DFT results

Crystal, System, Method, Remark, ¹⁷O NMR quadrupolar coupling parameter C_Q [MHz]
amorphous InGaZnO4 (a-InGaZnO4), "O atom (bonded to 1 In and 2 Ga; 3.41 Å from the defect) at an O vacancy holding one H (charge +1; as H on metal; the missing O was bonded to 1 In and 2 Zn; nearest metals Zn at 2.0 Å, In at 2.1 Å, Zn at 2.3 Å, Ga at 2.8 Å and Ga at 3.0 Å)", LAK on r²SCAN geometries, such values missed their lab check; a learned potential made the glass, 5.11